{"formula": "galena (PbS)", "sg": "Fm-3m", "case": "(210) surface", "xc": "r2SCAN+rVV10", "surface energy per unit area [J m⁻²]": 0.4}
{"formula": "DyMn6GaGe5", "sg": "P-6m2", "case": "(10-10) surface", "xc": "DFT-r2SCAN", "surface energy per unit area [J m⁻²]": 1.2}
{"formula": "CaB2C2", "sg": "I4/mcm", "case": "(103) surface", "xc": "DFT-r2SCAN", "surface energy per unit area [J m⁻²]": 1.5}
{"formula": "Mn3NiO12Y4", "sg": "#2", "case": "(0 1 0)-oriented surface", "xc": "DFT-r2SCAN", "surface energy per unit area [J m⁻²]": 1.4}
{"formula": "NbTaTc2", "sg": "#225", "case": "(3 3 1)-oriented surface", "xc": "DFT-r2SCAN", "surface energy per unit area [J m⁻²]": 3.3}
{"formula": "dittmarite-type KMgPO4·H2O", "case": "(0 1 0)-oriented surface", "xc": "r2SCAN+rVV10", "surface energy per unit area [J m⁻²]": 0.5}
{"formula": "Li2SbSe3", "sg": "#2", "case": "(0 1 0)-oriented surface", "xc": "DFT-r2SCAN", "surface energy per unit area [J m⁻²]": 0.2}
{"formula": "Cu2SnSe2S", "sg": "Cmc21", "case": "(100) surface", "xc": "DFT-r2SCAN", "surface energy per unit area [J m⁻²]": 0.2}
{"formula": "Al2MnTe4", "sg": "#121", "case": "(1 1 2)-oriented surface", "xc": "r2SCAN+rVV10", "remark": "may be polar", "surface energy per unit area [J m⁻²]": 0.6}
{"formula": "Ba2S4Sn", "sg": "#14", "case": "(1 0 0)-oriented surface", "xc": "DFT-r2SCAN", "surface energy per unit area [J m⁻²]": 0.4}
{"formula": "B3FeMn", "sg": "#63", "case": "(1 3 1)-oriented surface", "xc": "DFT-r2SCAN", "surface energy per unit area [J m⁻²]": 1.8}
{"formula": "HfP2S6", "sg": "#43", "case": "(1 0 1)-oriented surface", "xc": "DFT-r2SCAN", "remark": "may be polar", "surface energy per unit area [J m⁻²]": 0.2}
{"formula": "ZnSO4·H2O", "sg": "#15", "case": "(1 1 1)-oriented surface", "xc": "r2SCAN+rVV10", "surface energy per unit area [J m⁻²]": 0.6}
{"formula": "Ba13Nb14O42", "sg": "#2", "case": "(0 1 1)-oriented surface", "xc": "DFT-r2SCAN", "surface energy per unit area [J m⁻²]": 1.4}
{"formula": "Al3FeSc4", "sg": "#229", "case": "(2 1 1)-oriented surface", "xc": "DFT-r2SCAN", "surface energy per unit area [J m⁻²]": 1.6}
{"formula": "CoMnSi2", "sg": "#4", "case": "(1 2 0)-oriented surface, no spin", "xc": "DFT-PBEsol", "surface energy per unit area [J m⁻²]": 2.6}
{"formula": "GaLa2Ni", "sg": "#38", "case": "(0 1 3)-oriented surface, no spin", "xc": "r2SCAN+rVV10", "surface energy per unit area [J m⁻²]": 1.1}
{"formula": "CoO6Pt3", "sg": "#65", "case": "(0 2 1)-oriented surface", "xc": "DFT-r2SCAN", "surface energy per unit area [J m⁻²]": 1.4}
{"formula": "NbSiTi2", "sg": "#86", "case": "(1 1 0)-oriented surface", "xc": "DFT-r2SCAN", "surface energy per unit area [J m⁻²]": 2.1}
{"formula": "Cd4Ho", "sg": "#74", "case": "(0 1 1)-oriented surface", "xc": "DFT-r2SCAN", "surface energy per unit area [J m⁻²]": 0.8}
{"formula": "CN6O", "sg": "#62", "case": "(0 0 1)-oriented surface", "xc": "r2SCAN+rVV10", "surface energy per unit area [J m⁻²]": 0.1}
{"formula": "NbMnSi", "sg": "P-62m", "case": "(20-21) surface", "xc": "DFT-r2SCAN", "surface energy per unit area [J m⁻²]": 2.3}
{"formula": "β-BW", "case": "(0 1 0)-oriented surface", "xc": "DFT-r2SCAN", "surface energy per unit area [J m⁻²]": 2.6}
{"formula": "MgZnTe2", "sg": "P-4m2", "case": "(001) surface", "xc": "r2SCAN+rVV10", "surface energy per unit area [J m⁻²]": 0.5}
{"formula": "C3Cr2V2", "sg": "#63", "case": "(0 2 3)-oriented surface", "xc": "DFT-r2SCAN", "surface energy per unit area [J m⁻²]": 2.2}
{"formula": "A15 IrTi3", "sg": "#223", "case": "(1 1 0)-oriented surface", "xc": "DFT-PBEsol", "surface energy per unit area [J m⁻²]": 2.3}
{"formula": "CuAl2-type NiTa2", "case": "(3 3 2)-oriented surface, no spin", "xc": "DFT-r2SCAN", "surface energy per unit area [J m⁻²]": 2.9}
{"formula": "Fe3MnZr2", "sg": "#194", "case": "(20-23)-oriented surface", "xc": "DFT-r2SCAN", "surface energy per unit area [J m⁻²]": 2.4}
{"formula": "Ge3PtTb2", "sg": "#191", "case": "(20-21)-oriented surface", "xc": "DFT-r2SCAN", "surface energy per unit area [J m⁻²]": 0.9}
{"formula": "Co3Cs4F10", "sg": "#64", "case": "(1 1 1)-oriented surface", "xc": "DFT-r2SCAN", "surface energy per unit area [J m⁻²]": 0.3}
{"formula": "Ga2Sc3Zn", "sg": "#164", "case": "(12-34)-oriented surface", "xc": "DFT-r2SCAN", "surface energy per unit area [J m⁻²]": 1.4}
{"formula": "La12Ni6Te", "sg": "#204", "case": "(3 2 1)-oriented surface, no spin", "xc": "DFT-r2SCAN", "surface energy per unit area [J m⁻²]": 0.8}